dissociation of adsorbed SiCl$_2$CH$_3$ into adsorbed CH$_3$ and SiCl$_2$ on the (110) surface of tetragonal MoSi$_2$, Mo/Si-terminated by r2SCAN+rVV10//rev-vdW-DF2 (remark: not checked against measurements) -> reaction energy relative to isolated adsorbed species, without coadsorbate interactions 0.50 eV
c-boron arsenide, Cu incorporated on the B sublattice, ground-state structure at each charge state q by DD-r2SCAN (remark: not checked against measurements) -> V$_{rel}$ (q = -1, E$_F$ = VBM) 11.2 Å^3, ΔV$_{rel}$ (q = -1, E$_F$ = E$_C$) 12.2 Å^3, (dE_f/dε_∥)_min over orientations, (001) biaxial strain, tension positive, q = -1, E$_F$ = E$_{VBM}$ -235 meV/%, biaxial strain coefficient of the defect formation energy ((001) plane, tensile positive), highest value over all orientations, charge state -1, Fermi energy at the valence-band edge -116 meV/%, dE_f/dε for uniaxial stress ∥ [110] (ε > 0 in tension, q = -1, E$_F$ = E$_{VBM}$, min. over orientations) -116 meV/%, max. dE_f/dε over orientations (uniaxial stress ∥ [110], tensile ε > 0, q = -1, E$_F$ = E$_{VBM}$) -57 meV/%
amorphous In2O3 (in cells of 150 atoms) by TASK (remark: a learned potential made the glass; not checked against measurements) -> mean m$_n$* 0.226 mₑ
short-circuited TiN(111)/Hf$_{0.5}$Zr$_{0.5}$O$_2$(001)/TiN(111) capacitor with a polar Pca2_1 film and Ti-terminated electrodes, 8 cation planes thick, ordered alloy, rock-salt TiN strained to fit the film, abrupt single-domain model, polarization counted from cubic fluorite, polarized from bottom to top, with one added O atom in the bottom electrode, one per 79 Å², neutral cell by LDA on r2SCAN+rVV10 geometries (remark: not checked against measurements; an electrode reconstructed; the defect may be spread over several sites; the film became distorted at an interface) -> uncorrected E$_{form}$ of the added O (reference O$_2$, 0 K) -5.09 eV
diamond cubic Si (Fd-3m), As on Si's site next to Sb on Si's site, net spin 1 μB at charge +1 and 0 μB at charge 0 by DD-r2SCAN + one-dimensional multiphonon theory with HSE06 coupling (remark: it has rearranged away from the named sites; the pair isn't bound at some charges; one vibration describes it poorly; from an extrapolated curve; such values missed their lab check badly, and real capture can be far faster) -> direct non-radiative multiphonon capture cross-section for holes at room temperature, defect initially in charge state 0 5.5e-15 cm²
unpassivated NiO(100) surface, etch step NF3(g) → F (on 1 Ni) + NF2 (on 1 Ni) (NF3 breaking its N-F bond), periodic surface cell, 1.38 nm² in area by HSE06-D3(BJ)//r2SCAN+rVV10 (remark: not checked against measurements; a spin crossing wasn't calculated; no Hubbard U) -> reaction barrier with respect to the adsorbed reactant 0.87 eV, apparent activation barrier relative to the separated reactants 0.58 eV, E$_b$,rev 0.23 eV, overall barrier (largest rise from any state to a later one) 0.87 eV
Mo$_2$C (Pbcn, #60), interstitial sulfur atom (S$_\text{i}$), lowest-energy site, S referenced to gas-phase S$_2$ by RPBE on rescaled r2SCAN geometries (remark: not checked against measurements; the lowest interstitial has a host atom off its site, which may take a high barrier to reach; in the undisturbed crystal it would dissolve less, bind to vacancies more strongly and perhaps move faster) -> E$_{sol}$ (no ZPE) 2.64 eV, heat of solution with the ZPE correction calculated in r2SCAN 2.69 eV
Ru(EtCp)2 adsorbed on bare β-Si3N4(0001), non-dissociative adsorption, θ = 0.67 nm⁻² by ωB97M-V//r2SCAN+rVV10 (remark: not checked against measurements; partly dissociated, with a bond stretched by over 18%; the surface is metastable, as it has a lower form) -> adsorption energy E$_{ads}$ (negative = exothermic) -3.42 eV